DFT results

At the PBEsol ΔSCF on r²SCAN+rVV10 geometries level, a surface Hf atom (bonded to 6 O, and to O of the adsorbate; 1.8 Å below the adsorbate-free surface's top heavy atom) beside the adsorbed product of the step O-MoF5* + H2O → O-MoF4(OH)* + HF (earlier: MoF6 binds at O-H and loses F as HF) on hydroxyl-covered monoclinic HfO<sub>2</sub>(-111) with OH densities of 2.3 nm⁻² (terminal) and 2.3 nm⁻² (bridging) (coverage 0.76 per nm²) (remark: its lab check passed, but had no case like this; the product may have lower forms; less sure for a transition metal in a compound) shows a core-level Hf 4f7/2 binding-energy shift (relative to the substrate's own line) of 0.15 eV.